Crystal  Symmetry  Case  Method  Remark  Defect formation energy [eV]
YSc$_2$In$_2$N$_5$  R$\bar{3}$m  neutral interstitial Cu (Cu$_\text{i}$), relative to the pure elements, supercell of 30 atoms  DFT-LDA  doubtful: it includes the strain energy of another functional's geometry  4.18
GeBi$_2$Te$_4$  R3m  neutral interstitial Li (Li$_\text{i}$), relative to the pure elements, supercell of 28 atoms  optB88-vdW  doubtful: it includes the strain energy of another functional's geometry  -0.87
MgC$_4$H$_4$O$_4$  C2  neutral H interstitial (H$_\text{i}$), relative to the pure elements, supercell of 26 atoms  DFT-LDA  doubtful: it includes the strain energy of another functional's geometry  2.02
NaCl  -  neutral Na monovacancy (V$_\text{Na}$), sodium-rich, 32 atoms/cell  DFT (PBEsol)  -  5.03
In$_3$PAsSb  Pm  neutral As-on-In antisite defect (As$_\text{In}$) (site 1 of 6), relative to the pure elements, supercell of 24 atoms  LAK  doubtful: it includes the strain energy of another functional's geometry  1.72
WMoSe4  P-6m2  neutral W vacancy, 24-atom cell, from the pure elements  rev-vdW-DF2  -  4.60
VCoSb  F-43m  neutral V vacancy, 24-atom cell, from the pure elements  DFT (PBEsol)  -  -0.56
FeNiB$_2$  P2$_1$/m  neutral B monovacancy (V$_\text{B}$) (site 2 of 2), relative to the pure elements, supercell of 32 atoms  DFT (PBEsol)  -  1.47
cubic perovskite BaZrO$_3$  -  neutral Ba monovacancy (V$_\text{Ba}$), relative to the pure elements, supercell of 40 atoms  DFT (PBEsol)  -  8.70
Si$_2$CGe  P3m1  neutral Ge monovacancy (V$_\text{Ge}$) (site 1 of 2), relative to the pure elements, supercell of 32 atoms  DFT (PBEsol)  doubtful  -1.38
ordered Ga$_{0.2}$Al$_{0.8}$As$_{0.6}$Sb$_{0.4}$  Cm  neutral Al interstitial (Al$_\text{i}$), relative to the pure elements, supercell of 30 atoms  PBE+D4  doubtful: it includes the strain energy of another functional's geometry  2.16
Nb2SC MAX phase  P63/mmc  neutral S vacancy, 32-atom cell, from the pure elements  DFT (PBEsol)  -  2.54
TiCoNiSi$_6$  P3m1  neutral Co-on-Si antisite defect (Co$_\text{Si}$) (next to 3 Co, 6 Si and 1 Ti), relative to the pure elements, supercell of 36 atoms  MACE-MPA-0 (machine-learned potential)  -  0.46
TaSiC$_2$  P6$_3$mc  neutral Si interstitial (Si$_\text{i}$), relative to the pure elements, supercell of 32 atoms  PET-OMAD-S (machine-learned potential)  -  1.71
zinc-blende GaAs  F-43m  neutral As interstitial, 32-atom cell, As-rich  RPBE  doubtful: it includes the strain energy of another functional's geometry  4.36
ordered In$_{0.5}$Ga$_{0.5}$S  Pmn2$_1$  neutral In-on-Ga antisite defect (In$_\text{Ga}$), relative to the pure elements, supercell of 32 atoms  r2SCAN meta-GGA  doubtful: it includes the strain energy of another functional's geometry  0.12
BiSb$_3$Te$_6$  Cm  neutral Sb monovacancy (V$_\text{Sb}$) (site 2 of 3), relative to the pure elements, supercell of 30 atoms  r2SCAN+D4  doubtful: it includes the strain energy of another functional's geometry  1.98
ordered In$_{1.5}$Al$_{0.5}$O$_3$  R3  neutral Al monovacancy (V$_\text{Al}$), relative to the pure elements, supercell of 40 atoms  vdW-DF-C09  doubtful: it includes the strain energy of another functional's geometry  13.08
BaPbTi2O6  I4mm  neutral Ba interstitial, 30-atom cell, from the pure elements  DFT-LDA  doubtful: it includes the strain energy of another functional's geometry  5.36
Li$_2$O  R$\bar{3}$m  neutral O monovacancy (V$_\text{O}$), (111) biaxial strain ε = +1.6%, 24-atom cell, O-rich limit  MACE-MPA-0 (machine-learned potential)  -  7.16
ordered Zr$_{0.5}$Ti$_{0.5}$N  R$\bar{3}$m  neutral N monovacancy (V$_\text{N}$) (next to 6 Ti), relative to the pure elements, supercell of 32 atoms  PET-OMat-S (machine-learned potential)  -  2.59
Mg$_6$AuAg  P4/mmm  neutral Au monovacancy (V$_\text{Au}$), relative to the pure elements, supercell of 32 atoms  DFT (PBEsol)  -  2.12
TaWN2  Pmm2  neutral W vacancy, 32-atom cell, from the pure elements  r2SCAN meta-GGA  -  -2.51
1T-TiSe2  P-3m1  neutral Cu interstitial, under -3.6% of biaxial strain in the (0001) plane, 27-atom cell, Ti-rich  MACE-MPA-0 (machine-learned potential)  doubtful: it includes the strain energy of another functional's geometry  0.24
ZnSnO$_3$  R32  neutral Sn-on-Zn antisite defect (Sn$_\text{Zn}$), relative to the pure elements, supercell of 40 atoms  DFT (PBE)  doubtful  1.35
HfSiC$_2$  P3m1  neutral C-on-Si antisite defect (C$_\text{Si}$) (site 2 of 3), relative to the pure elements, supercell of 36 atoms  DFT (PBE)  -  4.96
ordered Mo$_{0.5}$W$_{0.5}$O$_3$  P4mm  neutral O monovacancy (V$_\text{O}$) (next to 1 W), relative to the pure elements, supercell of 32 atoms  SCAN  doubtful: it includes the strain energy of another functional's geometry  3.65
SrMg$_2$As$_2$  P$\bar{3}$m1  neutral Sr interstitial (Sr$_\text{i}$), -3% biaxial epitaxial strain on (0001) (ordered-phase indexing), 30-atom simulation cell, elemental phases as reference  DFT (PBE)  -  3.23
ordered Ge$_{0.5}$Si$_{0.5}$O$_2$  C2  neutral Si monovacancy (V$_\text{Si}$), relative to the pure elements, supercell of 36 atoms  r2SCAN meta-GGA  -  15.26
CoFe  Cmmm  neutral Fe vacancy, 32-atom cell, Co-rich  DFT (PBEsol)  -  1.93
beta-InSe  P63/mmc  neutral Se vacancy, under +1.5% of biaxial strain in the (0001) plane, 32-atom cell, In-rich  PBE+D3(BJ)  -  1.52
Sc$_3$In$_2$AlN$_6$  P4mm  neutral Sc monovacancy (V$_\text{Sc}$) (site 2 of 3), relative to the pure elements, supercell of 48 atoms  vdW-DF2  doubtful: it includes the strain energy of another functional's geometry  7.16